DFT results

r2SCAN meta-GGA gives Ni in an interstitial position (Ni_{i}) in alpha-aluminum(III) oxide [R-3c, #167] (net spin 2 μB at charge +2 and 1 μB at charge +1) (remark: such energies were too low in their lab check) a vertical emission energy for radiative electron capture at charge state +2 of 1.85 eV, a vertical defect-to-conduction-band transition energy, initial charge +1 of 4.82 eV, a vertical luminescence energy for valence-band hole capture, initial defect charge +1 of 2.33 eV and an E_opt (vertical), hole photoionization to the valence band from charge +2 of 5.30 eV. DD-r2SCAN predicts that vanadium (V, which isn't a vacancy) on La's site in hexagonal La2O3 [P-3m1] (net spin 2 μB at charge 0 and 3 μB at charge -1) (remark: such values missed their lab check) has a vertical defect-to-conduction-band transition energy, initial charge -1 of 3.77 eV.